Computed values

* Nb (Im3̄m, cubic), isolated 2.99 nm thick (100) slab, 18 atomic layers: r2SCAN relaxed interlayer spacing (layers 1 and 2 from the top) 1.449 Å, relaxed interlayer spacing (layers 2 and 3 from the top) 1.652 Å, relaxed interlayer spacing (layers 3 and 4 from the top) 1.712 Å
* MoSi₂ (I4/mmm, tetragonal), isolated 0.59 nm thick (101) slab, 6 atomic layers, both faces Si-terminated and cut 0.99 Å above the next Mo layer, with 7.4 H atoms/nm² adsorbed in an ordered layer on the top face: r2SCAN relaxed interlayer spacing (layers 1 and 2 from the top) 0.770 Å, relaxed interlayer spacing (layers 2 and 3 from the top) 1.013 Å, relaxed interlayer spacing (layers 3 and 4 from the top) 0.977 Å
* RuAl (Pm-3m), free-standing 3.01 nm thick (111) film, 35 atomic layers, both faces Al-terminated: r2SCAN relaxed interlayer spacing (layers 1 and 2 from the top) 0.653 Å, relaxed interlayer spacing (layers 2 and 3 from the top) 0.928 Å, relaxed interlayer spacing (layers 3 and 4 from the top) 0.865 Å
* Ru (P6₃/mmc, hexagonal), isolated 2.99 nm thick (0001) slab, 14 atomic layers: r2SCAN relaxed interlayer spacing (layers 1 and 2 from the top) 2.047 Å, relaxed interlayer spacing (layers 2 and 3 from the top) 2.137 Å, relaxed interlayer spacing (layers 3 and 4 from the top) 2.142 Å
* VSi₂ (P6₂22, hexagonal), isolated 0.84 nm thick (0001) slab, 4 atomic layers: r2SCAN (remark: magnetic here, unlike the bulk, perhaps spuriously) relaxed interlayer spacing (layers 1 and 2 from the top) 2.125 Å, relaxed interlayer spacing (layers 2 and 3 from the top) 2.115 Å, relaxed interlayer spacing (layers 3 and 4 from the top) 2.125 Å
* Ir (Fm3̄m, cubic), isolated 1.11 nm thick (111) slab, 5 atomic layers: r2SCAN relaxed interlayer spacing (layers 1 and 2 from the top) 2.174 Å, relaxed interlayer spacing (layers 2 and 3 from the top) 2.222 Å, relaxed interlayer spacing (layers 3 and 4 from the top) 2.222 Å
* MoP (P6̄m2, hexagonal), isolated 1.12 nm thick (101̄0) slab, 8 atomic layers, unlike faces with the top one P-terminated, with 9.7 F atoms/nm² adsorbed in an ordered layer on the top face: r2SCAN relaxed interlayer spacing (layers 1 and 2 from the top) 1.047 Å, relaxed interlayer spacing (layers 2 and 3 from the top) 1.845 Å, relaxed interlayer spacing (layers 3 and 4 from the top) 0.911 Å
* TaN (P6̄m2, hexagonal), isolated 0.72 nm thick (0001) slab, 5 atomic layers, both faces Ta-terminated, with 6.7 N atoms/nm² adsorbed in an ordered layer on the top face: r2SCAN relaxed interlayer spacing (layers 1 and 2 from the top) 1.528 Å, relaxed interlayer spacing (layers 2 and 3 from the top) 1.413 Å, relaxed interlayer spacing (layers 3 and 4 from the top) 1.420 Å